Simulation summary

Compound, Symmetry, Case, Functional, Remark, Result
YNaSSe, Cmmm, -, r2SCAN+SOC, -, volume 24.0 Å³/atom
CsLuCdBr₆, P312, -, mBEEF, -, volume 40.6 Å³/atom
LiIn₂BiI₆, R3, -, PBEsol, without LO-TO splitting, maximum zone-center phonon frequency (no LO-TO splitting) 188 cm-1
Al₂Se₅, C2/m, "-3% [010] uniaxial strain, lateral dimensions fixed", LDA, -, lowest zone-center optical phonon frequency (negative if imaginary) 54.23 cm-1
Cd₂Hg₂SeS₂Te, Pm, -, Stillinger-Weber (force field), -, volume 27.7 Å³/atom
CaPd₃Au₂, P6/mmm, -, MS-B86bl, -, heat of formation -0.47 eV per atom
Mg3RuGa3Ge2, P-62m, -, rVV10, -, calculated E_g 0.00 eV
HfZrCu2, P4mm, -, HSE06, -, density of electronic states g(E) within roughly 0.2 eV on either side of the Fermi level 0.470 states/eV per atom; mean Fermi velocity ⟨v_F⟩ 5.261 10⁵ m/s; G_H 57.16 GPa; E_Hill 148.2 GPa; second-order elastic constant C11 183.5 GPa; second-order elastic constant C12 74.28 GPa
NbMo, Pm-3m, -, AM05, -, density of electronic states g(E) within roughly 0.2 eV on either side of the Fermi level 0.577 states/eV per atom; mean Fermi velocity ⟨v_F⟩ 8.540 10⁵ m/s
CuPt-ordered Ga₂PAs, R3m, "(0001) biaxial strain, ε = +1%", PBEsol, -, energy difference ΔE with respect to the unstrained lattice 1.955 meV atom⁻¹; average of the two in-plane principal stresses (tension taken as positive) 1.701 GPa
MgLa₂, C2/c, -, MS2, -, density of electronic states g(E) within roughly 0.2 eV on either side of the Fermi level 1.151 states/eV per atom
Ga₃Pt₂, P3̄m1, -, HSE06, -, density of electronic states g(E) within roughly 0.2 eV on either side of the Fermi level 0.196 states/eV per atom